First-principles data

hexagonal Rh$_3$W [P6$_3$/mmc] / r²SCAN / bare intraband plasma frequency ħω_p 4.53 eV / lowest principal unscreened plasma frequency 4.35 eV / lowest plasmon excitation energy 10.47 eV / total solar absorptance of an opaque surface 36 % / light transmittance τ$_v$ of a 10 nm layer 7 % / width of the photon-energy range with hyperbolic dispersion 0.00 eV
orthorhombic Au$_2$Pd$_5$Y [Pbam] / r²SCAN / bare intraband plasma frequency ħω_p 3.82 eV / lowest principal unscreened plasma frequency 2.96 eV / plasmonic FOM (−Re ε/Im ε) at 633 nm 0.25 / total solar absorptance of an opaque surface 40 % / light transmittance τ$_v$ of a 10 nm layer 26 % / width of the photon-energy range with hyperbolic dispersion 0.00 eV
Sc5AgGa4 [P4/mmm] / r²SCAN / bare intraband plasma frequency ħω_p 2.89 eV / lowest principal unscreened plasma frequency 1.77 eV / lowest plasmon excitation energy 13.78 eV / plasmonic FOM (−Re ε/Im ε) at 633 nm 0.07 / total solar absorptance of an opaque surface 42 % / light transmittance τ$_v$ of a 10 nm layer 21 %
Hf2PtGe2 [C2/m] / r²SCAN / bare intraband plasma frequency ħω_p 2.66 eV / lowest principal unscreened plasma frequency 2.39 eV / lowest plasmon excitation energy 18.76 eV / total solar absorptance of an opaque surface 47 % / light transmittance τ$_v$ of a 10 nm layer 21 % / width of the photon-energy range with hyperbolic dispersion 0.00 eV
tetragonal PtMn$_2$Ti$_3$ [P4/mmm] / r²SCAN / bare intraband plasma frequency ħω_p 3.37 eV / lowest principal unscreened plasma frequency 2.73 eV / lowest plasmon excitation energy 10.76 eV / total solar absorptance of an opaque surface 40 % / light transmittance τ$_v$ of a 10 nm layer 13 % / width of the photon-energy range with hyperbolic dispersion 0.00 eV
orthorhombic PdLa$_5$Ge$_2$ [Pbam] / r²SCAN / bare intraband plasma frequency ħω_p 1.62 eV / lowest principal unscreened plasma frequency 1.23 eV / lowest plasmon excitation energy 12.28 eV / plasmonic FOM (−Re ε/Im ε) at 633 nm 0.03 / total solar absorptance of an opaque surface 46 % / light transmittance τ$_v$ of a 10 nm layer 29 %
monoclinic Zn$_8$Au$_3$Ag$_2$ [C2/m] / r²SCAN / bare intraband plasma frequency ħω_p 7.04 eV / lowest principal unscreened plasma frequency 5.89 eV / lowest plasmon excitation energy 10.96 eV / plasmonic FOM (−Re ε/Im ε) at 633 nm 1.3 / total solar absorptance of an opaque surface 21 % / light transmittance τ$_v$ of a 10 nm layer 23 %
orthorhombic Al$_2$Ga$_9$Mg$_3$ [Immm] / r²SCAN / bare intraband plasma frequency ħω_p 6.91 eV / lowest principal unscreened plasma frequency 5.69 eV / lowest plasmon excitation energy 13.91 eV / plasmonic FOM (−Re ε/Im ε) at 633 nm 0.74 / total solar absorptance of an opaque surface 20 % / light transmittance τ$_v$ of a 10 nm layer 9 %